Simulation summary

## SnGe$_{4}$(100) surface in #12, 18.2 Å film, hydrogen-capped
DFT-r2SCAN results
remark: doubtful: it includes the strain energy of another functional's geometry
surface energy referenced to the bulk and molecular H$_{2}$: 0.378 J/m^2

## AgBiOCl$_{2}$ in #63, nanosheet, 2 layers
r2SCAN+rVV10 results
remark: doubtful: the cells may differ in a second way, such as a distortion that only some of them made, so their differences needn't come from the stated change
ionisation energy: 5.31 eV

## diamond cubic silicon
DFT-PBE results
compression modulus: 89 GPa
experiment: bulk modulus 99 GPa (diamond)

## Pb$_{2}$Si$_{2}$Ge$_{3}$C in #42
vdW-DF-cx results
density of electronic states g(E) within roughly 0.4 eV on either side of the Fermi level: 0.314 states/eV per atom

## rutile TiO2 in P42/mnm, (001) surface, 8.9 Å film
HSEsol results
calculated band gap: 3.98 eV
experiment: bulk TiO2 (rutile, P42/mnm): band gap 3.0 eV

## Nb$_{2}$CN in #164, neutral C-site vacancy, under +2% of biaxial strain in the (0001) plane, 36-atom cell, from the pure elements
DFT-PBEsol results
formation energy: 1.43 eV

## Ag$_{5}$HgSn$_{2}$ in #6, As substituting for Sn (site 1 of 2), 1 in 8
DFT-r2SCAN results
lattice parameter along the a axis: 5.364 Å
b: 4.802 Å
c lattice constant: 6.077 Å
average distance from the dopant site to its 12 nearest neighbors: 3.019 Å
per-atom volume change ΔV/V$_{0}$: -0.594 %

## W$_{3}$MoS$_{6}$O$_{2}$ in #8
DFT-r2SCAN results
remark: doubtful: it includes the strain energy of another functional's geometry
mixing energy relative to W$_{3}$MoS$_{8}$ and W$_{3}$MoO$_{8}$ in the Imm2 structure: 56.20 meV per atom

## Ga$_{2}$Al$_{3}$Sb$_{5}$(100) surface in #5, 19.4 Å film
DFT-PBEsol results
surface energy σ: 0.83 J/m^2

## HfZrTaSe6, neutral Se vacancy (next to 2 Hf and 1 Ta) in a sheet, 27-atom cell
DFT-r2SCAN results
density of electronic states g(E) within roughly 0.4 eV on either side of the Fermi level: 0.421 states/eV per atom

## GaAl$_{6}$As$_{7}$ in #8, neutral As-site vacancy (site 3 of 7), 42-atom cell, from the pure elements
DFT-PBE results
formation energy: 3.19 eV

## HfTaSe$_{2}$Te$_{2}$ in #6, nanosheet, 2 layers
PBE+D3(BJ) results
remark: doubtful
work function Φ: 4.38 eV

## Ga2Al2GeO8 in C2/m, (001) surface, 22.9 Å film
MS2 results
remark: doubtful: it includes the strain energy of another functional's geometry
surface energy σ: 1.52 J/m^2

## Si$_{3}$C$_{2}$Ge(100) surface in #44, 6.4 Å film
DFT-PBE results
ionisation energy: 5.04 eV

## InGaSb$_{2}$(11$\bar{2}$0) surface in #156, 4.5 Å film
PBEsol+D3 results
electron affinity: 3.67 eV

## Ga$_{7}$PAs$_{5}$Sb in #8
DFT-HSE06 results
calculated max. energy gap near E$_{F}$: 0.535 eV
calculated gap between the highest occupied and lowest unoccupied levels: 0.535 eV

## ScInO$_{3}$(11$\bar{2}$0) surface in #161, 8.0 Å film
vdW-DF-cx results
electron affinity: 4.01 eV

## Au$_{4}$Pb$_{2}$As$_{2}$PSb in #8
PET-MAD-S 1.6 (machine-learned potential) results
volume: 25.4 Å³/atom

## wurtzite gallium(III) nitride
GLLB-SC results
calculated band gap: 3.21 eV
experiment: band gap 3.3 eV (298 K)

## In$_{2}$GaAlSb$_{4}$(11$\bar{2}$0) surface in #156, 4.5 Å film
DFT (LDA) results
remark: doubtful: it includes the strain energy of another functional's geometry
surface energy σ: 0.49 J/m^2

## SbBr3 in C2/m, sheet, 2 layers
DFT-r2SCAN results
ionisation energy: 6.82 eV

## Ta3Nb2C5 in C2/m, neutral Nb vacancy, 30-atom cell, from the pure elements
DFT-r2SCAN results
remark: doubtful: it includes the strain energy of another functional's geometry
formation energy: 3.31 eV

## Sb$_{3}$As$_{5}$O$_{12}$ in #1
PBE+D3 results
remark: doubtful: it includes the strain energy of another functional's geometry
mixing energy relative to As$_{2}$O$_{3}$ and Sb$_{2}$O$_{3}$ in the P21/c structure: 4.490 meV per atom

## RbNaTiF$_{6}$(110) surface in #216, 6.0 Å film
DFT-PBE results
mean nearest-neighbour distance: 2.024 Å
distance between the top and bottom atomic planes of the slab: 5.531 Å
shortest interatomic contact: 1.822 Å

## rock-salt SrTe in Fm-3m
MACE-MPA-0 (machine-learned potential) results
ΔH$_{f}$: -1.77 eV/atom

## WSiC$_{2}$ in #156
DFT-r2SCAN results
remark: doubtful: it includes the strain energy of another functional's geometry
ΔH$_{f}$: 0.26 eV/atom

## wurtzite lithium iodide(10$\bar{1}$0) surface, 4.0 Å film
TPSS results
remark: doubtful: it includes the strain energy of another functional's geometry
surface energy σ: 0.08 J/m^2

## rock-salt tantalum monocarbide(110) surface, 7.9 Å film
DFT-PBEsol results
remark: doubtful: it includes the strain energy of another functional's geometry
surface energy σ: 3.64 J/m^2
experiment: TaC (phase not stated): mean surface energy 1.29 J/m² (1373 K)

## NbMoSe$_{3}$Te in #156
LAK results
density of electronic states g(E) within roughly 0.4 eV on either side of the Fermi level: 0.396 states/eV per atom

## CrS2 in I-42d, (110) surface, 9.0 Å film
vdW-DF-cx results
net spin moment: 0.67 Bohr magnetons per atom

## AlSb in F-43m
DFT-PBEsol results
lattice parameter along the a axis: 6.155 Å
ρ$_{calc}$: 4.236 g/cm^3
mean nearest-neighbour distance: 2.665 Å
shortest interatomic contact: 2.665 Å
experiment: a = 6.14 Å (zincblende, 298 K), density 4.26 g/cm³ (300 K)

## AlB$_{2}$N$_{2}$P(100) surface in #44, 5.1 Å film
PBE+D3 results
remark: doubtful: it includes the strain energy of another functional's geometry
surface energy σ: 1.42 J/m^2